When a 2-atom Sb cluster on hydroxylated α-Al₂O₃(0001), with 15.3 bridging OH per nm² (lowest form found, unreacted with the surface) is calculated with HSE06+D3(BJ)//r2SCAN+rVV10 (remark: the same calculation in r2SCAN+rVV10 missed its lab check; the flat form isn't level), the Eb/n relative to isolated adatoms (positive = attractive) is 1.20 eV, the dissociation energy for loss of one atom as an isolated adatom is 2.39 eV and the binding energy per atom relative to free atoms (positive = bound) is 1.80 eV.
We ran r2SCAN+rVV10//rev-vdW-DF2 on the CH(CH₃)CH₂CH₂CH₂CH₂ ring adsorbed on Rh(100) (remark: the same calculation in rev-vdW-DF2 missed its lab check) and found that its energy of adsorption (negative = exothermic) is -0.98 eV and its formation energy relative to CH₄(g) and H₂(g) is 3.57 eV.